With r²SCAN+rVV10, we obtain for the band of the Si-O stretch of OH bonded to Si (mixed with the bend of OH bonded to Si; motion of the slab's own bonds; the lower in wavenumber of 2 such; one mode per cell) at the reacting site before the step O-H* + (O)2MoCl3* → (O)3MoCl2* + HCl (earlier: MoCl5 binds at O-H and loses Cl as HCl, then the grafted group loses Cl as HCl to another O-H) on SiO2 (amorphous, surface OH: 4.1 nm⁻²) (1.5 nm² surface cell) (remark: one small patch, and a learned potential made the glass) a mean length of the stretching bonds of 1.630 Å.
Calculations on the aqueous-phase ligand exchange between [Pt(OH)4(H2O)2] and C3H4N2 yielding [Pt(C3H4N2)(OH)4(H2O)] + H2O (ligand, in any protonation state: imidazole) with r²SCAN-D4/SMD//B3LYP-D4 with no outer waters (remark: not checked against measurements, and ωB97M-V/SMD's mean absolute error on binding constants is 9.3 log units) yield a log10 of the equilibrium constant at 25 °C of 11.5.
With LAK on r²SCAN geometries, we obtain for a Zn atom (with a share of the trapped electrons; neighbours O at 1.95, 1.99 and 2.04 Å; nearest metal Zn at 2.41 Å; 1.83 Å from the defect) at an O vacancy holding one H (charge -1; as H on metal; the missing O was bonded to 4 Zn; nearest metals Zn at 1.6 Å, Zn at 1.8 Å, Zn at 1.8 Å, Zn at 2.5 Å and Zn at 3.4 Å) in amorphous Ga-Zn oxide (Ga:Zn = 1:5) (remark: such values missed their lab check; a learned potential made the glass; metals trap two of the electrons, and in HSE06 such forms are almost never as stable as charge +1) a quadrupole coupling C_Q of ⁶⁷Zn of 13.0 MHz and a field-gradient asymmetry η of 0.14.
With r²SCAN+rVV10, we obtain for a surface Al atom (bonded to 6 Ru and 4 Al, and to 2 C and Co of the adsorbate; 0.2 Å below the adsorbate-free surface's top heavy atom) beside intact adsorbed dicobalt hexacarbonyl tert-butylacetylene on bare RuAl(110) (coverage 1.00 per nm²) (remark: partly dissociated, with a bond stretched by over 18%; at best metastable, as a reacted form is lower) a bond length Al-Co (to the adsorbate) of 2.51 Å.
With r²SCAN ΔSCF on r²SCAN+rVV10 geometries, we obtain for an O atom (in C5MoO5; bonded to C; O-C 1.16 Å; one of 3 alike) of reacted Mo(CO)6 (split into C5MoO5 (on Pt) and CO (on Pt)) on bare Pt(111) surface (adsorbed at an areal density of 0.94/nm²) (remark: not checked against measurements; other products may be lower) a core-level O 1s binding-energy shift (relative to O bonded to C in gaseous hexacarbonylmolybdenum, after adding the adsorbate-free surface's work function) of -3.01 eV, an initial-state part of the O 1s shift (relative to O bonded to C in gaseous hexacarbonylmolybdenum, after adding the adsorbate-free surface's work function) of -0.46 eV and a final-state (screening) part of the O 1s shift (relative to O bonded to C in gaseous hexacarbonylmolybdenum, after adding the adsorbate-free surface's work function) of -2.55 eV.
With transition-state theory with Eckart tunneling on ωB97M-V//ωB97X-D3(BJ), we obtain for the gas-phase ligand-exchange reaction TaH(CH3)3Cl + SiH4 → TaH2(CH3)3 + SiH3Cl (remark: not checked against measurements) a log10 of the rate constant in cm³ molecule⁻¹ s⁻¹ (100 °C, high-pressure limit) of -26.2, a log10 of the rate constant in cm³ molecule⁻¹ s⁻¹ (200 °C, high-pressure limit) of -23.5, a log10 of the rate constant in cm³ molecule⁻¹ s⁻¹ (300 °C, high-pressure limit) of -21.8 and a log10 of the rate constant in cm³ molecule⁻¹ s⁻¹ (400 °C, high-pressure limit) of -20.5.
Calculations on a regular O atom near the interface of Al2O3 on cation-terminated In0.5Ga0.5As(001) (1.2 Å into the amorphous Al2O3 from interface 1, the upper cation-terminated (001) face of In0.5Ga0.5As against Al2O3, total charge +1, reaction: H in a bond of the channel → H on the interface's O) with HSE06 + transition-state theory with a kT/h prefactor (remark: one path at one site in one model; the bonds that change differ from those named; not checked against measurements) yield a log10 of the zero-point-corrected forward rate per second (at 125 °C) of -1.6, a log10 of the zero-point-corrected forward rate per second (at 400 °C) of 4.6, a log10 of the zero-point-corrected reverse rate per second (at 125 °C) of -6.4 and a log10 of the zero-point-corrected reverse rate per second (at 400 °C) of 1.7.
Calculations on NO_ads → N_ads + O_ads on Ni2Al3(10-11), Al-terminated with optB88-vdW//rev-vdW-DF2 (remark: the same calculation in rev-vdW-DF2 missed its lab check) yield an activation barrier from the adsorbed reactant of 0.02 eV.
Calculations on an O atom (bonded to 1 In and 2 Ga; 2.44 Å from the defect) at interstitial H (charge -1; as a hydroxyl; nearest metals Ga at 2.3 Å, Ga at 2.5 Å, In at 2.5 Å, Ga at 2.9 Å and In at 3.0 Å) in amorphous In-Ga oxide (In:Ga = 1:2) with LAK on r²SCAN geometries (remark: such values missed their lab check; a learned potential made the glass; metals trap two of the electrons, and in HSE06 such forms are almost never as stable as charge +1; includes a lasting rearrangement of the glass; the sign means little, as η is near 1) yield a quadrupole coupling C_Q of ¹⁷O of -2.96 MHz.
With r²SCAN+rVV10, we obtain for the etch step Cl2(g) → Cl (on 1 As) + Cl (on 1 Ga) (Cl2 breaking its Cl-Cl bond) on bare In0.5Ga0.5As(110) (1.46 nm² cell) (remark: its k-points omit Γ, so the gap may be too wide; the alloy is an ordered stand-in) a highest occupied level of the slab (before the step, relative to vacuum) of -5.39 eV and a lowest unoccupied level of the slab (before the step, relative to vacuum) of -3.75 eV.
With HSE06, we obtain for W on Ga's site with added H near the interface of amorphous Al2O3 on β-Ga2O3(-201) (site 7.0 Å deep in the β-Ga2O3 layer from interface 1) (remark: one site in one model; the passivant doesn't stay bonded at the defect; this method missed its lab check) an isotropic W-183 hyperfine coupling of the atom with the most spin (charge state +3) of -97.1 MHz.
Calculations on Cl elimination from adsorbed SiCl3F to adsorbed SiCl2F on Si-terminated ZrSi2(021) (lattice axes c < a < b) with rev-vdW-DF2 (remark: DFT didn't follow the whole path) yield a Si-Cl distance in the transition state (breaking bond) of 2.10 Å, a magnitude of the transition state's imaginary frequency (rigid slab) of 99 cm-1, a net Bader charge on the adsorbate in the transition state of -0.21 e and a zero-point correction to the forward barrier of -0.02 eV.
With r²SCAN+rVV10, we obtain for the etch step CH2F2(g) → CH2F (on 1 Ge) + F (on 1 Ge) (CH2F2 breaking its C-F bond) on bare Ge(111), with adatoms and rest atoms (2×2) (1.66 nm² cell) (remark: not checked against measurements) an activation barrier (from the adsorbed state) of 1.18 eV, a transition-state energy (relative to the separated reactants) of 0.97 eV, a reverse barrier of 2.48 eV and an overall barrier (largest rise from any state to a later one) of 1.18 eV.
With HSE06 at r²SCAN's lattice, we obtain for Al on Hf's site next to Si on Hf's site in HfO2 (Pca21) (charge -1, C1 symmetry, local vibrational mode: the highest of 3, mainly a stretch of O-Si) (remark: its lab check passed, but had no case like this) a harmonic wavenumber of 923 cm-1.
Calculations on an ordered monolayer of the phosphonic acid C6H6F9O3P (R-PO(OH)2 → RPO3H* + H*, R = 1H,1H,2H,2H-perfluorohexyl, H* on a surface anion) on uncovered (110) surface of SnO2 with the rutile structure (Γ = 3.11 molecules nm⁻², 2/cell) with rev-vdW-DF2 (remark: sensitive to the slab's thickness; a proton has passed between the heads, so the equation gives their average form) yield a number of gauche bonds in the tails of 0 per cell, a mean number of bonds to the surface of 1.5 per molecule and a mean bond length from the molecule's O to the surface's Sn of 2.10 Å.
Calculations on the gas-phase ligand exchange Sc(MeCp)3 + AlCl3 → Sc(MeCp)2Cl + Al(MeCp)Cl2 with transition-state theory with Eckart tunneling on PBE0-D3(BJ)//ωB97X-D3(BJ) (remark: not checked against measurements; in ωB97M-V at 300 °C it's limited by collisions, so only an upper bound; overstated, as the saddle lies below the reactants) yield a log10 of the rate constant in cm³ molecule⁻¹ s⁻¹ (100 °C, high-pressure limit) of -9.6, a log10 of the rate constant in cm³ molecule⁻¹ s⁻¹ (200 °C, high-pressure limit) of -9.6, a log10 of the rate constant in cm³ molecule⁻¹ s⁻¹ (300 °C, high-pressure limit) of -9.5 and a log10 of the rate constant in cm³ molecule⁻¹ s⁻¹ (400 °C, high-pressure limit) of -9.6.